crystal, symmetry, case, method, result
AgCu₂Ga, No. 187, lattice parameters set to AgCu₂Al values, optB88-vdW, density of states within about 0.2 eV of the Fermi energy 0.214 states/eV per atom; Fermi-surface average of vF 10.13 10⁵ m/s
W2IrCo, P4/mmm, -, DFT (PBEsol), density of states within about 0.2 eV of the Fermi energy 0.599 states/eV per atom; Fermi-surface average of vF 5.073 10⁵ m/s; GH 172.0 GPa; polycrystalline Young's modulus (Hill) 440.0 GPa; stiffness matrix element C11 663.7 GPa; stiffness matrix element C12 104.2 GPa
PdInSb, No. 129, -, AM05, density of states within about 0.2 eV of the Fermi energy 0.420 states/eV per atom
MoTa2V3C3, P3m1, -, optPBE-vdW, density of states within about 0.2 eV of the Fermi energy 0.472 states/eV per atom
ZrCoGe, No. 129, -, r2SCAN+rVV10, density of states within about 0.2 eV of the Fermi energy 0.755 states/eV per atom
PdAl, No. 221, lattice parameters set to PdCu values, sX-LDA, density of states within about 0.2 eV of the Fermi energy 0.229 states/eV per atom; Fermi-surface average of vF 14.19 10⁵ m/s
Sc₃TiAu₄, No. 123, -, r2SCAN meta-GGA, density of states within about 0.2 eV of the Fermi energy 0.665 states/eV per atom; spin polarisation in the vicinity of the Fermi level 7.06 %; maximum local spin moment 1.059 μ_B
WRuRhPt, No. 47, lattice parameters set to NbRuRhPt values, r2SCAN meta-GGA, density of states within about 0.2 eV of the Fermi energy 0.781 states/eV per atom; Fermi-surface average of vF 3.731 10⁵ m/s
ordered W₀.₅Mo₀.₅Pt₂, No. 123, +0.8% strain applied along the [001] axis, PBEsol+SOC, density of states within about 0.2 eV of the Fermi energy 0.675 states/eV per atom
MnP-type VS, -, -0.5% (001) biaxial strain, HSE06 hybrid DFT, density of states within about 0.2 eV of the Fermi energy 0.413 states/eV per atom; total energy per atom referenced to zero strain 0.663 meV per atom; mean in-plane stress σ∥ (positive = tensile) -1.465 GPa
Mo2Ru4AgAl, R-3m, on the lattice of Mo2Ru4CuAl, DFT (PBEsol), density of states within about 0.2 eV of the Fermi energy 0.331 states/eV per atom
HfV₃Al₂C₂, No. 156, -, DFT-LDA, density of states within about 0.2 eV of the Fermi energy 0.516 states/eV per atom
Hf₂VS₂Se₄, No. 156, lattice parameters set to Hf₂ZrS₂Se₄ values, rVV10, density of states within about 0.2 eV of the Fermi energy 0.461 states/eV per atom; spin polarisation in the vicinity of the Fermi level 81.60 %; maximum local spin moment 1.352 μ_B
TaPtAl, No. 107, -, DFT (PBEsol), density of states within about 0.2 eV of the Fermi energy 0.312 states/eV per atom; Fermi-surface average of vF 4.275 10⁵ m/s; GH 89.64 GPa; polycrystalline Young's modulus (Hill) 235.6 GPa; stiffness matrix element C11 297.9 GPa; stiffness matrix element C12 179.1 GPa
BaCu2AsP, I4mm, on the lattice of BaRh2AsP, DFT-LDA, density of states within about 0.2 eV of the Fermi energy 0.489 states/eV per atom
MgSc₂Rh, No. 99, under 6 GPa pressure, PBEsol+SOC, density of states within about 0.2 eV of the Fermi energy 1.377 states/eV per atom; maximum local spin moment 0.000 μ_B